Simulation summary

Q: What does HSE06 (relaxed in HSE06) + transition-state theory with r²SCAN prefactors give for H interstitial in an amorphous Ga-Zn mixed oxide (Ga:Zn = 1:1 by moles of metal) (S5 (162-atom structural model)) (remark: a learned potential made the glass; the activation energy is too high, to judge by measurements)?
A: The log10 of the defect diffusion coefficient in cm²/s at 100 °C, with the Fermi level at the CBM and trapping at charge -1 is -15.0 and the log10 of the defect diffusion coefficient in cm²/s at 200 °C, with the Fermi level at the CBM and trapping at charge -1 is -12.2.

Q: What does DD-RSH-CAM give for Rh on Nb's site in ferroelectric LiNbO3 [R3c]?
A: The distance between Rh and its nearest neighbor O in the +3 charge state is 1.85 Å, the off-center displacement of Rh (charge state +3) is 0.25 Å, the distance between Rh and its nearest neighbor O in the +2 charge state is 1.84 Å, the off-center displacement of Rh (charge state +2) is 0.27 Å, the distance between Rh and its nearest neighbor O in the +1 charge state is 1.92 Å and the off-center displacement of Rh (charge state +1) is 0.21 Å.

Task: estimate the r²SCAN+rVV10 result for a polar tetragonal (P4mm) PbTiO3(001) slab between the (001) faces of two short-circuited gold electrodes (film of 16 cation layers, bottom termination TiO2, top termination PbO, face-centred cubic Au electrodes matched to the film lattice, ideal abrupt interfaces, single-domain, P directed away from the bottom interface, planes numbered from the bottom interface) (remark: not checked against measurements; the electrode is strained by up to 5.7%).
Answer: out-of-plane polar cation–anion displacement in cation layer 1 0.30 Å, out-of-plane polar cation–anion displacement in cation layer 2 0.32 Å, out-of-plane polar cation–anion displacement in cation layer 3 0.29 Å, out-of-plane polar cation–anion displacement in cation layer 4 0.36 Å, out-of-plane polar cation–anion displacement in cation layer 5 0.28 Å and out-of-plane polar cation–anion displacement in cation layer 6 0.37 Å

Q: What does PBEsol give for the band of the Ru-O stretch of O bonded to Mo and Ru (the lower in wavenumber of 2 such; one mode per cell) at the reacting site before the step MoO2Cl* → MoO2* + Cl* (earlier: MoO2Cl2 dissociates at its bond to Cl) on bare Ru(0001) (1.0 nm² cell)?
A: The bond length averaged over the stretching bonds is 2.058 Å.

Task: estimate the PBEsol ΔSCF on r²SCAN geometries result for the complex formed by F on the O site and Sr on the Zr site in monoclinic zirconia [P21/c, #14] (charge -1, on the O site with 3 Zr at 2.05 to 2.16 Å, atom: F with 2 Zr at 2.09 to 2.23 Å, 1 Sr at 2.31 Å and 3 O at 2.45 to 2.69 Å, part of the defect) (remark: such values missed their lab check, which had only other elements).
Answer: F 1s binding energy minus that of fluorine substituting for oxygen in charge state +1 -0.61 eV

Q: What does r²SCAN+rVV10 give for the band of the rock of CH3 bonded to C (mixed with the wag of CH2 bonded to C and Zn; C-C stretch of CH3 bonded to C; the lower in wavenumber of 2 such; one mode per cell) at the reacting site after the step O-SiMe3* + ZnEt2 → O-ZnEt* + SiMe3Et (earlier: SiMe3(NMe2) binds at O-H and loses NMe2 as HNMe2) on α-cristobalite SiO2(101) with 4.9 single silanols per nm² (1.6 nm² cell) (remark: such values missed their lab check in r2SCAN+rVV10; the product may have lower forms)?
A: The harmonic normal-mode frequency is 970 1/cm and the harmonic wavenumber after deuteration (H → D) is 717 1/cm.

Task: estimate the ωB97M-V//ωB97X-D3(BJ) (ωB97X-V for some structures) result for the gas-phase silylation reaction MoOF4 + SiHCl3 → MoO(SiCl3)F3 + HF.
Answer: κ_Eckart (highest TS, 100 °C) 3.2, κ_Eckart (highest TS, 200 °C) 2, κ_Eckart (highest TS, 300 °C) 1.6 and κ_Eckart (highest TS, 400 °C) 1.4

Task: estimate the r²SCAN with half a core hole result for an O atom (of a hydroxyl; neighbours In at 2.24 Å (which has 6 O), In at 2.25 Å (5 O), Zn at 2.27 Å (5 O); H at 0.970 Å; 0.97 Å from the defect) at interstitial H (charge +1; as a hydroxyl; nearest metals In at 2.6 Å, In at 2.6 Å, Zn at 2.7 Å, Zn at 2.7 Å and In at 3.0 Å) in a-InGaZnO (In:Ga:Zn = 5:1:6) (smeared by 1 eV, energy axis anchored to the peak position measured for ZnO) (remark: such values missed their lab check; a learned potential made the glass).
Answer: O K-edge XANES onset energy at σ = 0.25 Mb 533.28 eV, E_centroid (O K-edge XAS, 528–548 eV) 539.65 eV, O K-edge XANES peak energy (peak 1 of 3) 535.7 eV, O K-edge NEXAFS peak energy (2nd peak out of 3) 538.3 eV and photon energy at the 3rd of 3 O K-edge absorption maxima 542.0 eV

Q: What does ωB97M-V//ωB97X-D3(BJ) give for the prereaction complex for the insertion Nb(CH3)3Cl2(g) + SiCl2(g) → Nb(SiCl2CH3)(CH3)2Cl2(g) (spin multiplicity 1) (remark: not checked against measurements)?
A: The ΔH(298 K) relative to separated reactants is -17.5 kJ/mol.

Q: What does rev-vdW-DF2 give for the band of the C-C stretch of CH bonded to two C and Ru (mixed with the bend of CH bonded to two C and Ru; the higher in wavenumber of 2 such; 2 modes per cell) at the reacting site after the step RuCp2 → Ru(C5H5)* + C5H5* on Mo(110) with no preadsorbed species (supercell cross-section 1.1 nm²) (remark: the product may have lower forms)?
A: The bond length averaged over the stretching bonds is 1.429 Å.

Q: What does LDA give for 2D NbOI2 (monolayer, NbOI2 prototype) (-2% uniaxial strain along the halogen-bridged axis, other axis clamped, relaxed from a polar start) (remark: not checked against measurements; it has no polar well)?
A: The lattice vector length along the metal-oxygen chain axis is 3.834 Å, the unit-cell length along the halogen-bridged direction is 7.254 Å, the thickness d (outermost atomic plane to outermost atomic plane) is 4.57 Å, the metal-metal distance alternation across the halogen bridges, long minus short is 1.186 Å, the σ^2D along the metal–oxygen chain axis (positive if tensile) is -0.05 N/m and the 2D stress along the halide-bridging axis, tensile taken as positive is -1.48 N/m.

Q: What does harmonic transition-state theory on optB88-vdW//rev-vdW-DF2 give for the reaction AlH3(N(CH3)3)* → AlH3* + N(CH3)3* on Al/Ni-terminated NiAl(110) precovered with 1.2 iPr-amd per nm² (1.64 nm² cell, iPr-amd: N,N'-diisopropylacetamidinate) (remark: the same calculation in rev-vdW-DF2 missed its lab check on clean surfaces' barriers; only an estimate, as no saddle converged; may be too fast, as any rise to the separated fragments isn't counted)?
A: The log10(k_1/s⁻¹), forward step, T = 200 °C is 5.9, the log10(k_1/s⁻¹), forward step, T = 300 °C is 7.4, the log10(k_1/s⁻¹), forward step, T = 400 °C is 8.4 and the log10 of the reactive sticking coefficient at 300 °C, neglecting site blocking by the layer is 0.0.

Q: What does r²SCAN ΔSCF on r²SCAN+rVV10 geometries give for an F atom (in C4F5; bonded to C; F-C 1.36 Å) of reacted hexafluorobutadiene (split into C4F5 (on Si) and F (on Si)) on (OH + H)/Si(100)-(2×1) (one pair per dimer, all OH on one side of the row) (0.85 nm⁻² coverage) (remark: not checked against measurements; the surface is metastable, as it has a lower form; other products may be lower)?
A: The F 1s binding energy shift with respect to the F–C (1.35 Å) F of the free C4F6 molecule is -1.96 eV, the initial-state part of the F 1s shift (relative to F bonded to C in gaseous C4F6, F-C 1.35 Å) is -0.30 eV and the final-state (screening) part of the F 1s shift (relative to F bonded to C in gaseous C4F6, F-C 1.35 Å) is -1.66 eV.

Task: estimate the r²SCAN+rVV10 result for polar orthorhombic (Pca21) HfO2 with Li on 6.25% of the cation sites and compensating vacancies on 4.69% of the O sites (stress-free, one quasi-random Hf30Li2O61 cell, single domain, axis 1 the long one and 3 along the polarization as counted from fluorite) (remark: not checked against measurements).
Answer: second-order elastic constant C11 306 GPa, second-order elastic constant C22 384 GPa, second-order elastic constant C33 400 GPa, second-order elastic constant C23 130 GPa, second-order elastic constant C13 105 GPa and second-order elastic constant C12 137 GPa

Q: What does binary-encounter-Bethe (BEB) theory on G0W0 levels//ωB97X-D3(BJ) give for gaseous SnH2(NHMe2) (name: (dimethylamine)dihydridotin) (remark: not checked against measurements)?
A: The k_ion (Maxwellian electrons, k_BT = 2 eV) is 1.3e-15 m³/s, the k_ion (Maxwellian electrons, k_BT = 3 eV) is 6.8e-15 m³/s, the k_ion (Maxwellian electrons, k_BT = 5 eV) is 3.2e-14 m³/s and the k_ion (Maxwellian electrons, k_BT = 10 eV) is 1.3e-13 m³/s.

Task: estimate the TASK result for O-deficient site (V_O) with added S close to the a-HfO2/a-In3GaZn2O8 interface (0.5 Å from interface 1 on the amorphous In3GaZn2O8 side) (remark: one site in one model; shallow levels aren't counted; includes a wider rearrangement of the stack; a more oxidized form may be more stable; a charge that is stable in HSE06 wasn't tried in r2SCAN).
Answer: stable charge state at the VBM of amorphous In3GaZn2O8 6 e

Task: estimate the ωB97X-D3(BJ) result for the transition state of the gas-phase reaction MoH2Cp2 + SiH(OSiH3)3 → MoH(Si(OSiH3)3)Cp2 + H2 (singlet path; second reactant: a molecular model of a hydride; surface modeled: silica).
Answer: interatomic distance R(Mo-H) of the cleaving bond 2.43 Å, Mayer bond order of the scissile molybdenum–hydrogen bond 0.15, interatomic distance R(H-Si) of the cleaving bond 2.67 Å, Mayer bond order of the scissile hydrogen–silicon bond 0.00, forming Mo–Si bond length 2.45 Å and Mo–Si Mayer bond order (forming bond) 0.89

Q: What does ωB97X-D3(BJ) give for the reactant complex of the gas-phase oxidative addition Ir(C2H4)(acac) + CH3OH → IrH(C2H4)(CH3O)(acac) (singlet; acac: acetylacetonate)?
A: The molar entropy at 298 K and 1 bar referenced to the isolated reactants is -167.5 J/(mol K) and the Hirshfeld charge of the first reactant fragment is -0.24 e.

Q: What does r2SCAN give for migration of the P interstitial in titanium disilicide [Fddd, #70] (P_Si at rest (Si ejected), cell setting with a shortest and c longest) (remark: not checked against measurements; the lowest interstitial has a host atom off its site, which may take a high barrier to reach; in the undisturbed crystal it would dissolve less, bind to vacancies more strongly and perhaps move faster; an unconverged hop may be higher)?
A: The classical migration barrier in the [100] direction (no zero-point correction) is 0.45 eV and the energy barrier to diffusion along [100] with zero-point correction is 0.45 eV.

Q: What does PBEsol on r²SCAN geometries give for an extra Co atom in amorphous Al2SiO5 (charge +2, Fermi level at mid-gap, mean over cells' lowest sites) (remark: not checked against measurements; a learned potential made the glass)?
A: The insertion energy relative to bulk Co is 2.51 eV and the incorporation energy relative to an isolated Co atom is -3.31 eV.

Q: What does PBEsol ΔSCF on r²SCAN geometries give for a Zr atom (bonded to 7 O at 2.04 to 2.49 Å; 2.9 Å from the defect's centre; 2.4 Å into the orthorhombic Hf0.5Zr0.5O2 from the electrode's outer plane that the polarization points towards) at a W vacancy (in the electrode's outer plane that the polarization points towards) in a stack of metal–insulator–metal stack of o-Hf0.5Zr0.5O2 and two W(001) contacts, enriched in oxygen by 6.0 atoms per nm² (remark: atoms' shifts narrowly missed their lab check; one small model of the interface; the stack has a lower, rebuilt form; includes a wider rearrangement of the stack; atoms move off their sites; a final state screened by an electron from the metal, up to 1 eV under the poorly screened one; the oxide's binding energies are probably too high)?
A: The Zr 3d binding energy relative to gas-phase ZrF4 (solid referenced to the Fermi level, gas to the vacuum level) is -8.86 eV.

Task: estimate the r²SCAN+rVV10 result for the etch step (*Si)2GeH2 → the surface without it + GeH2(g) (GeH2 leaving; once the site has reacted with 1 H2) on Si0.5Ge0.5(100)-(2×1), with one H on each dimer atom (at the Ge that starts bonded to H at 1.53, H at 1.54, Si at 2.39 and Si at 2.40 Å, whose 2.40 Å bond breaks, whose 2.39 Å bond breaks, 1.22 nm² cell) (remark: this method missed its lab check on desorption; one random arrangement of the alloy).
Answer: net energy change of the reaction ending in isolated products 4.40 eV

Task: estimate the LC-ωPBE-D3(BJ)/SMD//B3LYP-D4 result for the aqueous cleavage of the Ge-H bond of GeH2(GeH3)-H (a cluster model of germanium) by acid hydrolysis with H3O⁺ (direct mechanism with no adduct intermediate, 3 additional explicit waters, etchant concentration 1 mol/L) (remark: this method missed its lab check; the change with temperature is unreliable; ωB97M-V's barriers for Ge and SiGe are far above those from measured etch rates).
Answer: lg(k/s⁻¹) per bond from Eyring theory at 80 °C and c(etchant) = 1 mol/L -10.6 and lg(k/s⁻¹) per bond from Eyring theory at 160 °C and c(etchant) = 1 mol/L -7.9

Q: What does DD-PBE0 on HSE06 geometries give for the complex formed by O at a substitutional site and a lattice vacancy in diamond (carbon) (charge +1, spin 1/2, about Cs symmetry, nucleus: C with 4 C at 1.54 to 1.56 Å, 2.43 Å from the atom with the most spin, mean of 2 alike) (remark: may be spin-contaminated)?
A: The A_iso(¹³C) is 26.9 MHz, the dipolar ¹³C hyperfine coupling constant T (A∥ = a_iso + 2T) is 4.35 MHz and the local spin population from Voronoi analysis is 0.033 electrons.